First-principles data

Within vdW-DF3-opt2, GeSb3Se6 in R3 is found to have a density of 5.43 g/cm³, an energy above competing phases of 118 meV/atom and a states at Fermi level of 0.45 per eV per atom.
Be3CoS4 in P-43m was studied in r2SCAN, where its density equals 2.88 g/cm³, its energy above competing phases equals 43 meV/atom and its cohesive energy equals 4.49 eV/atom.
CoCuAl3 in P4/nmm was studied in r2SCAN, where its density equals 4.84 g/cm³, its energy above competing phases equals 33 meV/atom, its cohesive energy equals 4.22 eV/atom and its states at Fermi level equals 0.27 per eV per atom.
Within r2SCAN, Sr7Bi2F10 in I4/mmm is found to have a density of 5.28 g/cm³, an energy above competing phases of 0 meV/atom, a cohesive energy of 4.92 eV/atom and a states at Fermi level of 0.07 per eV per atom.
Within rev-vdW-DF2, CaBi in P6_3/mmc is found to have a density of 6.16 g/cm³, an energy above competing phases of 15 meV/atom and a states at Fermi level of 0.11 per eV per atom.
Sc2RuIr in Fm-3m was studied in r2SCAN, where its density equals 9.69 g/cm³, its energy above competing phases equals -11 meV/atom and its states at Fermi level equals 0.46 per eV per atom.
Within r2SCAN+rVV10, HgTe4 in P3_121 is found to have a density of 7.20 g/cm³, an energy above competing phases of 9 meV/atom and a cohesive energy of 2.18 eV/atom.
AlSiO2N in Cc was studied in r2SCAN, where its density equals 2.66 g/cm³, its energy above competing phases equals 78 meV/atom and its cohesive energy equals 6.24 eV/atom.
Fe3Rh2 in I4/mmm was studied in r2SCAN, where its density equals 9.48 g/cm³, its energy above competing phases equals 12 meV/atom, its cohesive energy equals 5.18 eV/atom and its states at Fermi level equals 0.71 per eV per atom.
Within r2SCAN, Sc3H2S2 in R-3m is found to have a density of 3.41 g/cm³, an energy above competing phases of 1 meV/atom, a cohesive energy of 4.76 eV/atom and a states at Fermi level of 0.35 per eV per atom.
ScGeTe in P4/nmm was studied in r2SCAN+rVV10, where its density equals 6.18 g/cm³, its energy above competing phases equals 113 meV/atom, its cohesive energy equals 4.49 eV/atom and its states at Fermi level equals 0.47 per eV per atom.
Within r2SCAN, Sr2MgTeO6 in R-3m is found to have a density of 5.41 g/cm³, an energy above competing phases of 79 meV/atom and a cohesive energy of 4.93 eV/atom.
Within r2SCAN+rVV10, GeNbSbO6 in P3 is found to have a density of 5.46 g/cm³, an energy above competing phases of 135 meV/atom and a cohesive energy of 5.48 eV/atom.
ordered Hf0.25Zr0.75O2 in I-42m was studied in r2SCAN, where its density equals 7.14 g/cm³, its energy above competing phases equals 32 meV/atom and its cohesive energy equals 7.57 eV/atom.
Within r2SCAN, Zr4Al3C6 in P6_3/mmc is found to have a density of 5.36 g/cm³, an energy above competing phases of -1 meV/atom, a cohesive energy of 6.83 eV/atom and a states at Fermi level of 0.07 per eV per atom.
NaLiPdH6 in F-43m was studied in r2SCAN+rVV10, where its density equals 2.60 g/cm³, its energy above competing phases equals 124 meV/atom and its cohesive energy equals 2.51 eV/atom.
Within r2SCAN, cesium metatitanate in Cmce is found to have a density of 4.41 g/cm³, an energy above competing phases of -33 meV/atom and a cohesive energy of 5.05 eV/atom.
Within r2SCAN+rVV10, B2NOF7 in P1 is found to have a density of 2.38 g/cm³, an energy above competing phases of -15 meV/atom and a cohesive energy of 4.82 eV/atom.
Within r2SCAN, wurtzite BeTe in P63mc is found to have a density of 5.01 g/cm³, an energy above competing phases of 6 meV/atom and a cohesive energy of 3.49 eV/atom. When BeTe (F-43m) is measured, the density is 5.09 g/cm³ and the cohesive energy is 3.43 eV per atom (heats of formation).
Li2PdAg2 in I4/mmm was studied in rev-vdW-DF2, where its density equals 7.57 g/cm³, its energy above competing phases equals 18 meV/atom and its states at Fermi level equals 0.25 per eV per atom.
Within r2SCAN, ordered Mg0.5Zn0.5Cl2 in P2_1/c is found to have a density of 2.69 g/cm³, an energy above competing phases of 34 meV/atom and a cohesive energy of 3.13 eV/atom.
Within PBEsol, MnIrP8 in C2/c is found to have a density of 5.45 g/cm³ and an energy above competing phases of 47 meV/atom.
Within PBEsol, BaNb3O6 in P-62m is found to have a density of 5.79 g/cm³, an energy above competing phases of -17 meV/atom and a states at Fermi level of 0.22 per eV per atom.
Within r2SCAN, Ni3ZnN in Cmcm is found to have a density of 8.31 g/cm³, an energy above competing phases of 93 meV/atom, a cohesive energy of 4.12 eV/atom and a states at Fermi level of 0.34 per eV per atom.
Within r2SCAN, Zr2Nb in P-3m1 is found to have a density of 7.21 g/cm³, an energy above competing phases of 120 meV/atom, a cohesive energy of 5.82 eV/atom and a states at Fermi level of 1.62 per eV per atom.
SrLa2Mn3Sn3 in P4/nmm was studied in r2SCAN, where its density equals 6.06 g/cm³, its energy above competing phases equals 17 meV/atom, its cohesive energy equals 3.81 eV/atom and its states at Fermi level equals 0.11 per eV per atom.
CsSbAs in Fmmm was studied in r2SCAN+rVV10, where its density equals 4.02 g/cm³, its energy above competing phases equals 99 meV/atom and its cohesive energy equals 2.59 eV/atom.
TlCu3O2 in F-43m was studied in r2SCAN+U, where its density equals 6.50 g/cm³ and its energy above competing phases equals 118 meV/atom.
Cs4AgCl3 in Pm-3m was studied in r2SCAN, where its density equals 3.40 g/cm³ and its energy above competing phases equals 65 meV/atom.
Within r2SCAN, TiTaNiAl5 in Pmm2 is found to have a density of 5.93 g/cm³, a cohesive energy of 4.83 eV/atom and a states at Fermi level of 0.328 per eV per atom.
Within r2SCAN, A15 Ta3Sn is found to have a density of 14.82 g/cm³, an energy above competing phases of 0 meV/atom, a cohesive energy of 6.87 eV/atom and a states at Fermi level of 1.21 per eV per atom.
LiPtTe in F-43m was studied in r2SCAN+rVV10, where its density equals 9.44 g/cm³, its energy above competing phases equals 81 meV/atom, its cohesive energy equals 4.06 eV/atom and its states at Fermi level equals 0.44 per eV per atom.